r2SCAN with semicore states predicts that the 24 Ga atoms in a-InGaZnO4 model prepared by cooling at 3 K/ps (quenched structure 5, no defects) (remark: such values missed their lab check; a learned potential made the glass) has an avg. ⁷¹Ga QCC magnitude (C_Q, all sites) of 17.0 MHz, an average magnitude of C_Q(⁷¹Ga) for the 19 Ga atoms bonded to 4 O of 17.7 MHz and an average magnitude of C_Q(⁷¹Ga) for the 4 Ga atoms bonded to 5 O of 15.9 MHz.